Computed values

When a C atom (bonded to 3 H and C; one of 2 alike) of intact adsorbed AlMe2(OiPr) on OH-terminated amorphous SiO$_{2}$ (4.1 OH nm⁻²) (adsorbed at a surface density of 0.69 × 10¹⁴ per cm²) is calculated with r2SCAN ΔSCF on r2SCAN+rVV10 geometries (remark: not checked against measurements; one small patch, and a learned potential made the glass; the surface is metastable, as it has a lower form; at best metastable, as a reacted form is lower), the shift in carbon 1s binding energy from that of carbon bonded to 3 H and one C in gaseous dimethylaluminium isopropoxide is 0.27 eV, the initial-state part of the C 1s shift (relative to C bonded to 3 H and C in gaseous AlMe2(OiPr)) is 0.94 eV and the final-state (screening) part of the C 1s shift (relative to C bonded to 3 H and C in gaseous AlMe2(OiPr)) is -0.67 eV. We ran r2SCAN ΔSCF on r2SCAN+rVV10 geometries on a C atom (in C3H9Si; bonded to 3 H and Si) of reacted SiMe3Cl (split into C3H9Si (on Mo) and Cl (on Mo)) on Mo(110) (clean surface) (adsorbed at a surface density of 0.89 × 10¹⁴ per cm²) (remark: not checked against measurements; other products may be lower) and found that its BE(C 1s) + Φ(adsorbate-free surface) − BE(C 1s, C bonded to 3 H and Si in SiMe3Cl gas) is -1.70 eV, its initial-state part of the C 1s shift (relative to C bonded to 3 H and Si in gaseous SiMe3Cl, after adding the adsorbate-free surface's work function) is 0.64 eV and its final-state (screening) part of the C 1s shift (relative to C bonded to 3 H and Si in gaseous SiMe3Cl, after adding the adsorbate-free surface's work function) is -2.34 eV.